Task: estimate the r2SCAN meta-GGA result for Ge2BP [I-42d].
Answer: formation energy -0.02 eV/atom

Q: What does r2SCAN+rVV10 give for SrSc2O2 [I4/mmm]?
A: The formation energy is -2.45 eV/atom.

Q: What does r2SCAN meta-GGA give for Au3AsS4 [I-42m]?
A: The formation energy is 0.11 eV/atom.

Q: What does r2SCAN meta-GGA give for Mg4SiS6 [Cc]?
A: The formation energy is -1.42 eV/atom.

Q: What does r2SCAN meta-GGA give for CeRh6Ge4 [P-6m2]?
A: The formation energy is -0.78 eV/atom.

Q: What does r2SCAN+rVV10 give for Ni2PtSn4 [R-3m]?
A: The formation energy is -0.33 eV/atom.

Task: estimate the r2SCAN+rVV10 result for CaYRh2 [P4/mmm].
Answer: formation energy -0.61 eV/atom

Task: estimate the r2SCAN+rVV10 result for Rb2NaCeBr6 [Fm-3m].
Answer: formation energy -2.00 eV/atom

Task: estimate the HSE06 hybrid DFT result for TlAgGa2Al8S16 [I-4m2].
Answer: formation energy -1.02 eV/atom

Q: What does r2SCAN meta-GGA give for ScCu2Si2 [I4/mmm]?
A: The formation energy is -0.53 eV/atom.

Q: What does r2SCAN meta-GGA give for Hf2CSe [P6_3/mmc]?
A: The formation energy is -1.31 eV/atom.

Task: estimate the r2SCAN meta-GGA result for BaYb2O4 [Pnma].
Answer: formation energy -3.29 eV/atom

Q: What does r2SCAN meta-GGA give for Pt32Be [Pm-3m] (non-spin-polarized)?
A: The formation energy is 0.00 eV/atom.

Task: estimate the r2SCAN meta-GGA result for SrCu9Si2 [I4_1/amd].
Answer: formation energy -0.13 eV/atom

Task: estimate the HSE06+D3 result for Cd3BeTe4 [I-42m].
Answer: formation energy -0.45 eV/atom

Task: estimate the r2SCAN+rVV10 result for MoSi2-type Au2Al [I4/mmm].
Answer: formation energy -0.30 eV/atom
In experiments on Au2Al (γ), the formation enthalpy is -104.7 kJ/mol.

Task: estimate the r2SCAN meta-GGA result for Fe5Al2Ge [I4/mmm].
Answer: formation energy -0.13 eV/atom

Task: estimate the B3LYP result for ScIn7Ga24O48 [Cm].
Answer: formation energy -1.91 eV/atom

Q: What does r2SCAN+U give for Zn4Cr3V(P2O7)4 [P1]?
A: The formation energy is -2.32 eV/atom.

Q: What does optB86b-vdW give for ZrW2O8 [C2/m]?
A: The formation energy is -2.59 eV/atom.

Task: estimate the r2SCAN+rVV10 result for Ga2SbSe [P4/mmm].
Answer: formation energy -0.21 eV/atom

Q: What does r2SCAN+rVV10 give for GaAl3Sb4 [P-43m]?
A: The formation energy is -0.23 eV/atom.

Q: What does r2SCAN meta-GGA give for Mn4Ni15Pd [P4/mmm]?
A: The formation energy is -0.15 eV/atom.

Q: What does r2SCANh give for Ag40AlSb7S32 [Cm]?
A: The formation energy is -0.23 eV/atom.

Task: estimate the DFT (PBEsol) result for YZr5N6 [C2/m].
Answer: formation energy -1.92 eV/atom

Q: What does r2SCAN meta-GGA give for AgSn4 [Ccce]?
A: The formation energy is 0.15 eV/atom.

Q: What does r2SCAN+rVV10 give for HgGa4Sb4Te [I-4]?
A: The formation energy is -0.16 eV/atom.

Q: What does r2SCAN meta-GGA give for Be2Pb2SbP3 [C2]?
A: The formation energy is -0.03 eV/atom.

Q: What does r2SCAN+rVV10 give for Ca2BiFeS5 [Pnma]?
A: The formation energy is -1.26 eV/atom.

Task: estimate the r2SCAN meta-GGA result for MgZnTeSe [R3m].
Answer: formation energy -0.99 eV/atom

Task: estimate the r2SCAN+rVV10 result for Sr2CdWO6 [P21/c].
Answer: formation energy -2.69 eV/atom

Q: What does r2SCAN meta-GGA give for PrAg8Al4 [I4/mmm]?
A: The formation energy is -0.22 eV/atom.